formula; system; method; remark; result
amorphous SiO2 with 4.1 Si-CH3 per nm²; etch step (*O)3Si(CH3) + HF(g) + H2O(g) → (*O)3SiF + CH4(g) + H2O(g) (HF replacing CH3, with H2O as the proton's relay), Si site with initial d(Si–O) = 1.62, 1.64, 1.67 Å and d(Si–C) = 1.85 Å, 1.45 nm² supercell; ωB97M-V//r2SCAN+rVV10 with a CCSD(T) cluster correction; "r2SCAN+rVV10 missed its lab check on barriers; a lower path may exist; may include the release of crowding strain; one patch of a glass that a learned potential made; one site of one small amorphous model"; "activation energy from the adsorbed state 2.53 eV; relative energy of the transition state, with the separated reactants as zero 1.64 eV; reverse activation energy from the adsorbed products 3.68 eV"
H-covered Si(001)-2×1 with unrebonded SB steps; "reaction SiH4(g) + H* → SiH3* + H2(g) (exchange with a surface group; the molecule's Si atom gives one of its own H atoms to the leaving group, and takes the surface's) at a surface Si atom at a step's edge, 4.73 nm² simulation cell"; r2SCAN+rVV10; "not checked against measurements; a lower path may exist"; "activation energy from the adsorbed state 2.33 eV; ΔE‡ measured from the infinitely separated reactants 2.15 eV; reverse activation energy from the adsorbed products 2.19 eV; ΔE‡_overall, largest rise from any state to a subsequent one, desorption step included 2.33 eV"
Si2N2O (amorphous); reaction Si-N + H2O → Si-OH + H-N of one molecule with one Si-N bond, reaction at the bond whose TS lies lowest of those examined; rev-vdW-DF2 on r2SCAN+rVV10 geometries; "barely checked against measurements; a learned potential made the glass; probably about 0.2 eV too low, to judge by coupled cluster on molecules"; reaction barrier measured from the molecule's most stable state beside the bond 0.50 eV
Si0.5Ge0.5(100)-2×1 capped with one H per dimer atom; etch step (*Ge)2(*SiH)GeH + HF(g) + HF(g) → (*Ge)2(*SiH)GeF + HF(g) + H2(g) (HF replacing H, with a second HF as the proton's relay), in-plane supercell area: 1.22 nm2; HSE06-D3(BJ)//r2SCAN+rVV10; "r2SCAN+rVV10 missed its lab check on barriers; one random arrangement of the alloy"; "activation energy from the adsorbed state 1.21 eV; relative energy of the transition state, with the separated reactants as zero 0.72 eV; Ea,rev (from an intermediate) 1.49 eV"
a-Al2O3 surface, F surface density 7.2 nm⁻²; ligand transfer F* + AlCl(CH3)2 → CH3* + AlFCl(CH3), which hands CH3 to a top Al atom (originally bonded to 2 O and 2 F), in-plane supercell area: 1.11 nm2; HSE06-D3(BJ)//r2SCAN+rVV10; "r2SCAN+rVV10 missed its lab check on barriers; a higher saddle may lie on the way; one patch of a glass that a learned potential made; the surface is metastable, as it has a lower form"; "activation energy from the adsorbed state 1.08 eV; relative energy of the transition state, with the separated reactants as zero -0.95 eV; reverse activation energy from the adsorbed products 0.53 eV; max_(i<j) (Ej − Ei) along the reaction path, including desorption 1.89 eV"
H/Ge(100)-(2×1) at one H per dimer atom; reaction Ge-H* + SiMe3(NMe2) → Ge-NMe2* + SiHMe3 (SiMe3(NMe2) = (dimethylamino)trimethylsilane), 1.28 nm² periodic slab model; ωB97M-V//r2SCAN+rVV10; r2SCAN+rVV10 missed its lab check on barriers; "activation barrier from the adsorbed state 1.68 eV; transition-state level, with the zero of energy at the separated reactants 1.15 eV"
bare Co(0001); "reaction MoCl5 → MoCl4* + Cl* at a full inhibitor layer of acetic acid (bound by AcOH → C2H3O2* + ½ H2; 6.8 per nm²), 1.47 nm² cell"; r2SCAN+rVV10; "not checked against measurements; from a constrained structure, not a true saddle; the adsorbed precursor is ionized, so this holds only at about one per cell; the inhibitors move aside, over an unknown barrier"; activation barrier from the adsorbed state 1.38 eV
amorphous Si3N4 with 4.3×10¹⁴ cm⁻² NH2 and 4.3×10¹⁴ cm⁻² NH; reaction N-H* + HfCp2Cl2 → N-Hf(C5H5)2Cl* + HCl (HfCp2Cl2 = dichlorobis(cyclopentadienyl)hafnium), 1.16 nm² periodic slab model; rev-vdW-DF2//r2SCAN+rVV10; "r2SCAN+rVV10 missed its lab check on barriers; its edge-sharing tetrahedra may be unusually reactive; one patch of a glass that a learned potential made; the adsorbed and transition states count from slightly different forms of the surface; the slab has a lower form"; activation barrier from the adsorbed state 0.91 eV
bare W(110); "reaction [C4H9O3P]H* + HfCp2Me2 → [C4H9O3P]Hf(C5H5)2Me* + CH4 (HfCp2Me2 = bis(cyclopentadienyl)dimethylhafnium) at a full inhibitor layer of butylphosphonic acid (bound by BuPO3H2 → PC4H10O3* + ½ H2; 5.4 per nm²), less one molecule per cell,, 1.48 nm² cell"; optB88-vdW//r2SCAN+rVV10; "not checked against measurements; its electronic state is in doubt; the reference layer relaxed to a lower form"; activation barrier from the adsorbed state 1.88 eV
bare TiN(100); "reaction [C6H6N]* + Ru(EtCp)2 → EtCp* + [C6H6N]Ru(EtCp)* (Ru(EtCp)2 = bis(ethylcyclopentadienyl)ruthenium) at a full inhibitor layer of aniline (bound by aniline → C6H6N* + ½ H2; 4.5 per nm²), less one molecule per cell,, 1.78 nm² cell"; rev-vdW-DF2//r2SCAN+rVV10; "not checked against measurements; a lower path may exist; from a constrained structure, not a true saddle; its electronic state is in doubt"; activation barrier from the adsorbed state 5.22 eV
amorphous HfO2 surface with an OH density of 6.7 nm⁻²; reaction O-H* + EtI → O-C2H5* + HI (EtI = iodoethane), 1.19 nm² periodic slab model; HSE06-D3(BJ)//r2SCAN+rVV10; "r2SCAN+rVV10 missed its lab check on barriers; one patch of a glass that a learned potential made; the saddle may be that of another motion"; "activation barrier from the adsorbed state 1.26 eV; transition-state level, with the zero of energy at the separated reactants 0.24 eV; max ΔE‡ from a minimum on the path 1.36 eV"
Ru(0001), with a quarter layer of O in hcp hollows (2×2); reaction N2H4 → NHNH2* + H* (dissociative adsorption), 1.01 nm² cell; rev-vdW-DF2//r2SCAN+rVV10; r2SCAN+rVV10 missed its lab check on barriers; "activation energy from the adsorbed state 0.43 eV; ΔE‡ measured from the infinitely separated reactants -1.23 eV; barrier for the reverse reaction 0.04 eV"
clean AlN (10-10) facet; "reaction SiH4(g) → SiH3* + H* (dissociative adsorption; SiH3 goes to the N atom and H to the Al atom) at two bonded surface atoms (bare Al and bare N), 1.23 nm² simulation cell"; r2SCAN+rVV10; this method missed its lab check on barriers; "activation energy from the adsorbed state 0.03 eV; ΔE‡ measured from the infinitely separated reactants -0.51 eV; barrier for the reverse reaction 2.08 eV"
bare Mo(110) slab; "reaction Zr(NMe2)4 → C8H23N4Zr* + H* (by C-H scission; Zr(NMe2)4 = tetrakis(dimethylamido)zirconium), 1.12 nm² periodic slab model"; optB88-vdW//r2SCAN+rVV10; "r2SCAN+rVV10 missed its lab check on barriers; crowded by its periodic images"; "activation barrier from the adsorbed state 0.48 eV; transition-state level, with the zero of energy at the separated reactants -2.93 eV"
SiC (4H polytype, (0001) surface, one OH on every top Si); etch step (*C)3Si(OH) + HCl(g) → (*C)3SiCl + H2O(g) (HCl replacing OH), lateral cell size: 0.98 nm²; HSE06-D3(BJ)//r2SCAN+rVV10 with a ωB97M-V cluster correction; "r2SCAN+rVV10 missed its lab check on barriers; on the hexagonally stacked one of this polytype's two terraces; the saddle may be that of another motion"; "activation energy from the adsorbed state 2.74 eV; transition-state energy minus the sum of the isolated reactant energies 2.47 eV; reverse activation energy relative to the adsorbed products 2.53 eV"
OH-covered Cu2O(100) (5.6 bridging OH per nm²), a model for native Cu oxide; "reaction RuCp2 → C10H9Ru* + H* (by C-H scission, and then H2O leaves to the gas, taking the surface's OH with it; RuCp2 = bis(cyclopentadienyl)ruthenium), 1.43 nm² periodic slab model"; r2SCAN+rVV10; "this method missed its lab check on barriers; a lower path may exist"; "activation barrier from the adsorbed state 1.54 eV; transition-state level, with the zero of energy at the separated reactants 0.64 eV"
β-ZrF4(100); ligand transfer F* + SiCl(CH3)3 → Cl* + SiF(CH3)3, which hands Cl to a top Zr atom (originally bonded to 6 F), 1.54 nm² cell; RPBE//r2SCAN+rVV10; "r2SCAN+rVV10 missed its lab check on barriers; a lower path may exist"; "activation energy from the adsorbed state 0.90 eV; relative energy of the transition state, with the separated reactants as zero 1.18 eV; reverse activation energy from the adsorbed products 0.76 eV; max_(i<j) (Ej − Ei) along the reaction path, including desorption 1.18 eV"